PBEsol predicts that the SiS2 (010) surface (#33) (11.6-Å-thick slab) has a calculated band gap of 2.55 eV.

r2SCAN+rVV10 predicts that Si substituting for Al in Ti4Al3 (Cmmm) (1 in 12) has a density of states within about 0.4 eV of the Fermi level of 0.598 states/eV per atom.

PBEsol predicts that a (001)-oriented film of FeNi2 (thickness of about 9 Å, with substitution of the outermost Fe by Pt) has a mean distance to the nearest neighbour of 2.420 Å, a height between the outermost atoms of 7.235 Å and a distance from a replaced site to the nearest atom of the rest of the film of 2.500 Å.

r2SCAN predicts that CrNbCN (#160) has a lattice constant a of 3.089 Å and a lattice constant c of 14.62 Å.

r2SCAN predicts that the Zr_Sc defect in Lu2ScAlO6 (#146) (1-in-4 replacement) has a net spin moment of the cell of 1 μB and a largest spin moment on one atom of 0.169 μB.

r2SCAN predicts that the Pd_Au defect in Y5Rh2Au (#69) (1-in-4 replacement) has a substitution energy of 0.28 eV.

LDA predicts that a neutral Hf interstitial in HfPt3S2Se6 (Cm) (24-atom cell, from the pure elements) (remark: doubtful: it includes the strain energy of another functional's geometry) has a defect formation energy of -2.13 eV.

PBEsol gives the Mg2YAu (010) surface (#63) (15.2-Å-thick slab) a surface energy of 1.04 J/m2.